Q: What does PBEsol+DMFT give for Mn3Si (space group Pm-3n) (at 6 GPa)?
A: The largest lasting magnetic moment of any d shell in the paramagnetic regime is 0.673 Bohr magnetons, the highest instantaneous on-site magnetic moment of the d electrons is 2.038 Bohr magnetons and the m*/m_band is 1.761.

Task: estimate the r²SCAN result for monoclinic Ge6Se5Te (space group C2/m) (uniaxial strain ∥ [010]: -1%).
Answer: average volume per atom 24 Å³/atom